Calculated properties

nitrided SiO2 on the (0001) and (000-1) faces of 4H-SiC, C dangling bond (backed by three Si) (charge -1; 0.9 Å into the 4H-SiC from the interface at the C face (000-1) of 4H-SiC; nearest its centre are C at 0.0 Å, Si at 1.8 Å and Si at 1.8 Å) in a stack by PBEsol on HSE06 geometries (remark: atoms' shifts narrowly missed their lab check; one small model of the interface) → defect-induced initial-state ΔE_B(C 1s) for one atom at a distance of 0.0 Å from the defect center -1.67 eV, defect-induced initial-state Si 2p binding-energy shift averaged over 2 atoms 1.8 Å from the defect center (lower-valued of 2 site types at that distance) -0.83 eV, defect-induced ΔE_B(Si 2p) (initial state, one atom 1.8 Å from the defect center, higher of 2 distinct values there) -0.76 eV, defect-induced initial-state ΔE_B(O 1s) for one atom at a distance of 3.0 Å from the defect center -0.72 eV, defect-induced initial-state C 1s binding-energy shift averaged over 2 atoms 3.0 Å from the defect center (lower-valued of 2 site types at that distance) -0.56 eV, defect-induced ΔE_B(C 1s) (initial state, one atom 3.0 Å from the defect center, higher of 2 distinct values there) -0.52 eV
*NH3 → *NH2 + *H on (CH3)3CN*-precovered Mo(321), 3.0 (CH3)3CN* nm⁻², A = 1.67 nm² by harmonic transition-state theory on optB88-vdW//rev-vdW-DF2 (remark: the same calculation in rev-vdW-DF2 missed its lab check on clean surfaces' barriers; the layer has a lower arrangement that the search missed; counts from the reactant's rearranged layer; the top may be too high, as its layer is in a higher form than the reactant's; the search may have missed a lower arrangement of the layer) → log10(k_rev/s⁻¹) at 300 °C, per site at unit coverages -5.4
gaseous SiHMe(OEt)2, name: diethoxy(methyl)silane (DEMS) by G0W0@ωB97X-D3(BJ)//ωB97X-D3(BJ) (remark: not checked against measurements) → ionisation energy of occupied level 15, counted from the highest, degenerate levels grouped 20.6 eV, ionisation energy of occupied level 16, counted from the highest, degenerate levels grouped 22.6 eV, ionisation energy of occupied level 17, counted from the highest, degenerate levels grouped 24.2 eV, ionisation energy of occupied level 18, counted from the highest, degenerate levels grouped 31.0 eV
CuAu-I ordered InGaAs2 in P-4m2, As on Ga's site, net spin 1 μB at charge +1 and 0 μB at charge 0 by DFT-r2SCAN (remark: one charge would lose its carrier to a band; such values missed their lab check) → PL FWHM (0 K, hole capture, initial charge 0) 0.10 eV
bare Ru(0001), band of the Ru-F stretch of F bonded to Ru and W (mixed with the skeletal bend at W bonded to five F and three Ru; one mode per cell) at the reacting site before the step WF5* → WF4* + F* (earlier: WF6 dissociates at its bond to F), 1.0 nm² cell by r²SCAN+rVV10 (remark: not checked against measurements) → infrared intensity per cell for polarization perpendicular to the surface 14 km/mol
clean 4H-SiC(11-20) surface, C atom (bonded to 2 C and N, and to C of the surface) of intact adsorbed aniline, surface coverage 0.93 nm⁻² by HSE06 ΔSCF on r²SCAN+rVV10 geometries → C 1s BE (vs. E_vac of the adsorbate-free surface, one-point calibration to experiment) 292.14 eV, C 1s relative binding energy (substrate line set to zero) 4.24 eV
ordered AlSb0.5As0.5 in P-4m2, #115, Mo interstitial, chemically ordered alloy by DFT-HSE06 (remark: a lower state may be missing; this method missed its lab check on levels) → E_ZPL (hole capture, initial charge 0) 0.83 eV, d_FC (hole capture, initial charge state 0) 0.12 eV, avg. phonon energy (h⁺ capture at q = 0) 39 meV, lower bound on the electron–phonon coupling strength (Huang–Rhys S) for hole capture at defect charge 0 3.0, classical barrier for nonradiative hole capture in charge state 0 1.10 eV, photoluminescence peak energy for radiative recombination of a valence-band hole with the defect in charge state 0 0.72 eV
Al4Sb3As in P-43m, interstitial Fe, an ordered alloy by DD-RSH-CAM (remark: a lower state may be missing; this method missed its lab check) → highest stable charge state 2 e, lowest stable charge state 0.00 e
single W adatom on the Pt(100) surface by DFT-PBEsol (remark: the same calculation in r2SCAN+rVV10 missed its lab check on metal adatoms; the adatom is metastable, as it's lower once it enters or rearranges the surface) → adsorption energy referenced to the isolated gas-phase atom (negative if bound) -8.522 eV
baddeleyite-type hafnium oxide, substitutional La on the Hf site next to substitutional W on the Hf site, lowest-energy configuration for each charge state by DFT-r2SCAN (remark: not checked against measurements) → trap level E_t − E_v (+1/0) 2.49 eV, pressure coefficient of the energy separation from the VBM up to the (+1/0) level 3 meV/GPa, pressure derivative of the (+1/0) level depth below the conduction-band minimum 2 meV/GPa
amorphous SiO2 with 4.1 OH/nm², band of the bend of OH bonded to Hf and Si (mixed with the Si-O stretch of O bonded to Hf and Si; one mode per cell) at the reacting site after the step O-H* + O-Hf(OH)3* → (O)2Hf(OH)2* + H2O (earlier: HfCl4 binds at O-H and loses Cl as HCl, then H2O replaces the grafted group's Cl with OH, releasing HCl (three times)), simulation cell of 1.5 nm² by DFT-PBEsol (remark: not checked against measurements; one small patch, and a learned potential made the glass; the product may have lower forms) → infrared intensity per cell for polarization perpendicular to the surface 0.0 km/mol
zinc-blende SiGe in F-43m, B on Ge's site next to P on Si's site, an ordered alloy, charge 0, C3v symmetry, local vibrational mode: the 2nd highest of 5 by DFT-r2SCAN → isotopic shift Δν in the harmonic approximation (¹⁰B relative to ¹¹B at the B atom of the defect) 19.7 1/cm